Calculated properties

RuInMg₂O₆ in R3, No. 146, bands: r2scan; constrained RPA (on r2SCAN's bands without spin); repulsion U in the frontier d bands by constrained RPA 2.7 eV; Hund's coupling J in the frontier d bands by constrained RPA 0.25 eV; ratio U/W of the frontier d bands by constrained RPA 3.20; ratio of the cost of moving an electron between two ions to its orbitals' spread by hopping 3.86